Computed values

formula; system; functional; remark; E_seg^FS (substitutional site in bulk Mo → most stable site on either fracture surface, negative = bound) [eV]
Zn at the Σ9 (114)[1-10] symmetric tilt grain boundary in bcc Mo; one solute atom per 0.84 nm²; r2SCAN meta-GGA; not checked against measurements; -1.82